| formula | case | method | remark | result |
|---|---|---|---|---|
| SiO$_2$(0001) (α-quartz, 9.7 geminal silanols/nm²) | C atom (in C11H25HfN3; bonded to H, 2 C and Hf; one of 5 alike) of reacted HfCp(NMe2)3 (turned into C11H25HfN3 (with H2 from the slab, on O)), coverage 0.70 × 10¹⁴ cm⁻² | r2SCAN+rVV10 | other products may be lower | carbon–hydrogen bond length 1.08 Å; shortest C-C bond distance 1.41 Å; longest C-C bond distance 1.42 Å; carbon–hafnium bond length 2.50 Å; vertical position with respect to the top non-H surface atom prior to adsorption 4.0 Å |
| a-Al$_2$O$_3$ with OH coverage of 7.2 nm⁻² | C atom (bonded to 2 H, N and C; one of 2 alike) of intact adsorbed SiH3(NEt2), coverage 0.90 × 10¹⁴ cm⁻² | r2SCAN+rVV10 | one small patch, and a learned potential made the glass; the surface is metastable, as it has a lower form | carbon–hydrogen bond length 1.09 Å; carbon–nitrogen bond length 1.51 Å; bond length d(C-C) 1.52 Å; vertical position with respect to the top non-H surface atom prior to adsorption 0.7 Å |
| hydroxylated ($\bar{1}$11) surface of monoclinic HfO$_2$ with 2.3 terminal and 2.3 bridging OH groups per nm² | C atom (in C6H15HfN2; bonded to H, N, C and Hf) of the adsorbed product of the step O-Hf(NEtMe)3* → O-Hf(NEtMe)(NMeCHMe)* + HNEtMe (earlier: Hf(NEtMe)4 binds at O-H and loses NEtMe as HNEtMe), coverage 0.76 × 10¹⁴ cm⁻² | r2SCAN+rVV10 | the product may have lower forms | carbon–hydrogen bond length 1.10 Å; carbon–nitrogen bond length 1.49 Å; bond length d(C-C) 1.51 Å; carbon–hafnium bond length 2.22 Å; vertical position with respect to the top non-H surface atom prior to adsorption 1.6 Å |
| bare C54-TiSi2(001) | C atom (bonded to 3 H and Si; one of 3 alike) of intact adsorbed SiMe3Cl, coverage 0.64 per nm² | r2SCAN+rVV10 | the thin slab distorts; the surface is metastable, as it has a lower form; at best metastable, as a reacted form is lower | carbon–hydrogen bond length 1.09 Å; carbon–silicon bond length 1.86 Å; vertical position with respect to the top non-H surface atom prior to adsorption 5.4 Å |
| amorphous Si2N2O with 1.7 NH2, 3.4 OH and 3.4 NH per nm² | C atom (in C5HF6O2, which has no bond to the surface; bonded to H and 2 C) of reacted hexafluoroacetylacetone (enol) (split into C5HF6O2 (with no bond to the surface) and H (on N)), coverage 0.85 × 10¹⁴ cm⁻² | r2SCAN+rVV10 | one small patch, and a learned potential made the glass; the surface is metastable, as it has a lower form; other products may be lower | carbon–hydrogen bond length 1.08 Å; shortest C-C bond distance 1.39 Å; longest C-C bond distance 1.41 Å; vertical position with respect to the top non-H surface atom prior to adsorption 1.8 Å |
| H-covered Si(100)-p(2×1) with all dimers doubly occupied (one H per dimer Si) | C atom (in C3H6O2; bonded to 2 H and 2 C) of reacted EtCOOH (inserted into a surface Si-Si bond), coverage 0.85 × 10¹⁴ cm⁻² | r2SCAN+rVV10 | other products may be lower | carbon–hydrogen bond length 1.09 Å; bond length d(C-C) 1.53 Å; vertical position with respect to the top non-H surface atom prior to adsorption 2.8 Å |
| bare amorphous InGaZnO4 | C atom (bonded to 3 H and Si; C-Si 1.86 Å; one of 5 alike) of intact adsorbed SiMe3(NHSiMe3), coverage 0.86 per nm² | r2SCAN+rVV10 | one small patch, and a learned potential made the glass; a bond of the surface opens | carbon–hydrogen bond length 1.09 Å; vertical position with respect to the top non-H surface atom prior to adsorption 0.8 Å |
| bare Mo(110) | C atom (bonded to H and 2 C, and to Mo of the surface; C-C 1.43 to 1.45 Å, C-surface Mo 2.20 Å; one of 2 alike) of intact adsorbed pyridine, coverage 0.89 per nm² | r2SCAN+rVV10 | - | carbon–hydrogen bond length 1.08 Å; vertical position with respect to the top non-H surface atom prior to adsorption 2.3 Å |
| clean Ir(111) | C atom (in C14H17Ru; bonded to H and C, and to 2 Ir of the surface) of reacted Ru(EtCp)2 (split into C14H17Ru (on Ir) and H (on Ir)), coverage 0.98 × 10¹⁴ cm⁻² | r2SCAN+rVV10 | other products may be lower | carbon–hydrogen bond length 1.09 Å; bond length d(C-C) 1.47 Å; length of the shortest bond from carbon to surface iridium 2.06 Å; maximum C–Ir bond distance to the substrate 2.09 Å; vertical position with respect to the top non-H surface atom prior to adsorption 1.7 Å |
| hydrogen-passivated Si$_{0.5}$Ge$_{0.5}$(100)-2×1 surface (one H on each dimer atom) | C atom (in C2H5O; bonded to 3 H and C) of reacted MeCHO (turned into C2H5O (with H from the slab, on Si)), coverage 0.82 × 10¹⁴ cm⁻² | r2SCAN+rVV10 | one random arrangement of the alloy; other products may be lower | carbon–hydrogen bond length 1.09 Å; bond length d(C-C) 1.51 Å; vertical position with respect to the top non-H surface atom prior to adsorption 3.3 Å |
| Ru(0001) with one hcp-bound O atom per four top-layer Ru atoms (2×2 periodicity) | C atom (bonded to 2 H, O and C) of intact adsorbed BuOH, coverage 0.99 × 10¹⁴ cm⁻² | r2SCAN+rVV10 | - | carbon–hydrogen bond length 1.09 Å; carbon–oxygen bond length 1.46 Å; bond length d(C-C) 1.51 Å; vertical position with respect to the top non-H surface atom prior to adsorption 2.1 Å |
| clean Rh(111) | C atom (bonded to 3 H and C; 6.5 Å above the adsorbate-free surface's top heavy atom) of intact adsorbed Si(OEt)4, coverage 1.01 × 10¹⁴ cm⁻² | r2SCAN+rVV10 | - | carbon–hydrogen bond length 1.09 Å; bond length d(C-C) 1.51 Å |
| gaseous 1-ethylcyclopentadiene (EtCpH) | C atom (bonded to H and 2 C; C-C 1.35 to 1.46 Å; the higher in binding energy of 2 such), isolated molecule | r2SCAN+rVV10 | - | carbon–hydrogen bond length 1.08 Å |
| β-Si$_3$N$_4$ (0001) facet functionalized with NH$_2$ at 6.0/nm² and NH at 6.0/nm² | C atom (in C7H9Ru; bonded to 2 H and 2 C) of the adsorbed product of the step N-H* + Ru(EtCp)2 → N-Ru(EtCp)* + EtCpH, coverage 0.67 × 10¹⁴ cm⁻² | r2SCAN+rVV10 | the product may have lower forms | carbon–hydrogen bond length 1.10 Å; shortest C-C bond distance 1.50 Å; longest C-C bond distance 1.52 Å; vertical position with respect to the top non-H surface atom prior to adsorption 3.2 Å |
| bare (010) surface of NiSi (space group Pnma, b < a and b < c) | C atom (bonded to 3 H and C; 3.6 Å above the adsorbate-free surface's top heavy atom) of intact adsorbed AlEt3, coverage 0.89 × 10¹⁴ cm⁻² | r2SCAN+rVV10 | the thin slab distorts; the surface is metastable, as it has a lower form; at best metastable, as a reacted form is lower | carbon–hydrogen bond length 1.09 Å; bond length d(C-C) 1.53 Å |
| clean Co(0001) | C atom (in C2H6Si; bonded to 3 H and Si; one of 2 alike) of reacted SiMe3Cl (split into C2H6Si (on Co), CH3 (on Co) and Cl (on Co)), coverage 1.19 × 10¹⁴ cm⁻² | r2SCAN+rVV10 | other products may be lower | carbon–hydrogen bond length 1.09 Å; carbon–silicon bond length 1.89 Å; vertical position with respect to the top non-H surface atom prior to adsorption 3.4 Å |